formula & space group & case & method & remark & result & expt. \\
\hline
ZnInON & P3m1, No. 156 & - & r2SCAN+rVV10 & - & shear modulus G 46 GPa; Young's modulus 124 GPa & - \\
Zr$_2$CrFe$_3$ & Amm2, No. 38 & - & r2SCAN meta-GGA & - & density 7.25 g cm⁻³; E$_{compound}$ − E$_{competing}$ phases 58 meV per atom; cohesive energy 4.90 eV atom⁻¹; D(E$_F$) 0.59 per eV per atom & - \\
Ca3Al2O6 & I4/mmm & - & r2SCAN+rVV10 & - & formation energy -3.3 eV atom⁻¹ & Ca3Al2O6 (Pa-3): formation enthalpy -3587.8 kJ/mol, or -3.3805 eV/atom (298.15 K) \\
YRh$_2$Ge$_2$ (001) surface & I4/mmm, No. 139 & - & RPBE & - & DFT (RPBE) adsorption energy for O* -1.20 eV; DFT (RPBE) adsorption energy for N* -0.38 eV; difference in energy of adsorption (N minus O) at the GGA-RPBE level 0.82 eV & - \\
Cu$_{12}$(CO$_4$)(PO$_4$)$_3$ & P3m1, No. 156 & - & r2SCAN meta-GGA & the magnetic order is undecided & total magnetic moment per atom 0.0 μB/atom & - \\
GeTeCl$_2$ & Pnna, No. 52 & - & r2SCAN+rVV10 & - & total magnetic moment per atom 0.0 μB/atom & - \\
Zr$_4$Ni$_3$Ir & Pmm2, No. 25 & - & r2SCAN meta-GGA & - & total magnetic moment per atom 0.0 μB/atom & - \\
AgAsO$_3$ & P$\bar{1}$, No. 2 & - & a search for surface states (r2SCAN+rVV10) & - & theoretical part of the energy gap E$_g$ taken up by surface states 0.04 eV; theoretical energy by which filled surface states extend into the bandgap 0.04 eV; theoretical extent of unoccupied surface states into the band gap 0.00 eV & - \\
Tl2BaSe2 & R-3m & - & r2SCAN+rVV10 & - & total magnetic moment per atom 0.0 μB/atom & - \\
LaScCu2Si2 & P-3m1, #164 & (10-12) surface plane & r2SCAN meta-GGA & - & electron work function 3.6 eV & - \\
BiInTe & Pnma & - & vdW-DF-cx & - & total magnetic moment per atom 0.0 μB/atom & - \\
Ti3MoIr2 & P-3m1 & (10-12) surface & r2SCAN meta-GGA & - & specific surface energy 2.8 J m-2 & - \\
AgHg$_2$AlTe$_4$ & I$\bar{4}$2m, No. 121 & - & r2SCAN meta-GGA & - & theoretical energy gap 0.5 eV & - \\
CaLa$_3$Te$_4$ & Cmmm, No. 65 & - & DFT-LDA & - & compression modulus 60 GPa & - \\
BaAs$_2$S$_4$ & P2$_1$/c, No. 14 & - & HSEsol & - & atomic volume 24 A^3/atom & - \\
Ag$_2$Al$_2$TeSe$_3$ & C2, No. 5 & - & r2SCAN+rVV10 & - & shallow-donor binding energy in the hydrogenic effective-mass approximation 30.0 meV; effective donor Bohr radius a$_D$ 27.5 Å; static dielectric constant for point-charge screening 8.7 & - \\
Sc$_6$SbSe$_5$ & C2/m, No. 12 & - & r2SCAN meta-GGA & - & shear modulus G 45 GPa; Young's modulus 114 GPa & - \\
YSb3S6 & P21/m & - & the study of doping limits (r2SCAN+rVV10, against HSE06's band edges) & - & E$_C$ − E$_F$ at the n-type doping limit 0.34 eV; E$_{pin}$(p-type) − E$_{VBM}$ 0.21 eV; lower of the n-type and p-type doping limits 0.21 eV & - \\
Sr7Cu16ZnO24 & Cm & - & r2SCAN+U & - & total magnetic moment per atom 0.0 μB/atom & - \\
SrPdZr$_7$O$_{16}$ & P1, No. 1 & spin-restricted & r2SCAN0 & - & theoretical energy gap 4.9 eV & - \\
CuBe$_2$GaTe$_4$ & I$\bar{4}$2m, No. 121 & - & HSE06+D3 & - & atomic volume 24 A^3/atom & - \\
W$_2$N & P6$_3$/mmc, No. 194 & Zr as a dilute alloying solute & r2SCAN meta-GGA & - & enthalpy of solution of Zr -0.67 eV; solution enthalpy ΔH$_{sol}$ of Zr at the solid solubility limit 2.28 eV; V(cell with one Zr solute) − V(pristine cell) 4.9 Å³ & - \\
Li$_{15}$Nb$_{16}$O$_{48}$ & R3, No. 146 & - & r2SCAN meta-GGA & - & atomic volume 11 A^3/atom & - \\
Ni$_2$Mn$_3$O$_8$ & R$\bar{3}$m, No. 166 & - & r2SCAN+U & - & theoretical lowest direct bandgap 2.29 eV & - \\